Rh in an interstitial position (Rhᵢ) in alpha-aluminum oxide (charge +2, spin 1/2, about Ci symmetry, nucleus: Al with 6 O at 1.81 to 2.08 Å, 2.86 Å from the atom with the most spin, mean of 2 alike) was studied in PBEsol on HSE06 geometries (remark: the isotropic part lacks core polarization), where its a_iso(²⁷Al) equals -1.55 MHz and its ²⁷Al anisotropic hyperfine constant b (A∥ = a + 2b) equals 0.61 MHz.
A pair made of Al substituting for Si and Al substituting for Si (Al_Si–Al_Si) in 4H-silicon carbide [P6₃mc] (4H polytype, charge -1, spin 1/2, on the hexagonal site of Si and the hexagonal site of Si, about Cs symmetry, nucleus: Al with 4 C at 1.96 to 2.01 Å, part of the defect, 2.0 Å from the atom with the most spin, mean of 2 alike) was studied in DD-PBE0 on HSE06 geometries (remark: the isotropic part lacks core polarization), where its a_iso(²⁷Al) equals -27.0 MHz and its ²⁷Al anisotropic hyperfine constant b (A∥ = a + 2b) equals 8.39 MHz.
A pair made of Y substituting for Al and Si substituting for Al (Y_Al–Si_Al) in w-aluminum nitride (charge 0, spin 1/2, about C1 symmetry, nucleus: Al with 4 N at 1.87 to 1.90 Å, 3.13 Å from the atom with the most spin) was studied in PBEsol on HSE06 geometries (remark: the isotropic part lacks core polarization), where its a_iso(²⁷Al) equals 42.1 MHz and its ²⁷Al anisotropic hyperfine constant b (A∥ = a + 2b) equals 1.61 MHz.
Within r²SCAN on HSE06 geometries, a pair made of F substituting for O and Al substituting for Zr (F_O–Al_Zr) in HfZrO₄ (HZO) [Pc] (polar orthorhombic phase, Hf and Zr in alternate (001) planes, charge +1, spin 1/2, on the O site with 2 Hf and 1 Zr at a mean 2.11 Å, about C1 symmetry, nucleus: Al with 5 O at 1.87 to 1.97 Å, part of the defect, 1.89 Å from the atom with the most spin) (remark: a lower, rearranged state exists; the isotropic part lacks core polarization) is found to have an a_iso(²⁷Al) of -30.9 MHz and a ²⁷Al anisotropic hyperfine constant b (A∥ = a + 2b) of 0.70 MHz.
Al on Ge's site next to interstitial H in α-quartz GeO2 [P3121] (charge +1, spin 1/2, about C1 symmetry, nucleus: Al with 4 O at 1.69 to 1.82 Å, part of the defect, 1.82 Å from the atom with the most spin) was studied in HSE06 hybrid DFT (remark: HSE06, which gave the structure, may spread the hole too far; the isotropic part lacks core polarization), where its a_iso(²⁷Al) equals -29.4 MHz and its ²⁷Al anisotropic hyperfine constant b (A∥ = a + 2b) equals 1.02 MHz.
Within r²SCAN on HSE06 geometries, Al on C's site next to a vacancy of C in C [Fd-3m] (charge -2, spin 1/2, about C2h symmetry, nucleus: Al with 6 C at 2.00 to 2.02 Å, part of the defect, 2.02 Å from the atom with the most spin) (remark: the isotropic part lacks core polarization) is found to have an a_iso(²⁷Al) of -56.4 MHz and a ²⁷Al anisotropic hyperfine constant b (A∥ = a + 2b) of 1.19 MHz.
Al on Y's site next to N on O's site in cubic Y2O3 [Ia-3] (charge +2, spin 1/2, on the Y site with 6 O at a mean 2.28 Å, about C1 symmetry, nucleus: Al with 3 O at 1.78 to 1.81 Å and 1 N at 1.92 Å, part of the defect, 1.92 Å from the atom with the most spin) was studied in HSE06 hybrid DFT (remark: the isotropic part lacks core polarization), where its a_iso(²⁷Al) equals -27.0 MHz and its ²⁷Al anisotropic hyperfine constant b (A∥ = a + 2b) equals -0.60 MHz.